{"formula": "PdRh3", "sg": "Imm2, orthorhombic", "xc": "WC", "DOS near EF (about ±0.2 eV) [states/eV per atom]": 1.921, "mean Fermi speed [10⁵ m/s]": 2.531}
{"formula": "AlPt4Nb2Ti", "sg": "R-3m, rhombohedral", "case": "at the lattice parameters of TiNb2Ru4Al", "xc": "PBEsol+DMFT", "maximum PM-phase persistent d-shell moment [Bohr magnetons]": 0.231, "maximum equal-time d-shell moment [Bohr magnetons]": 1.730, "quasiparticle mass enhancement": 1.135}
{"formula": "AlNb4", "sg": "Fmmm, orthorhombic", "xc": "DFT (PBEsol)", "formation enthalpy [eV/atom]": -0.10}
{"formula": "SnPtZn", "sg": "F-43m, cubic", "xc": "MACE-MPA-0 (machine-learned potential)", "bulk modulus K [GPa]": 85}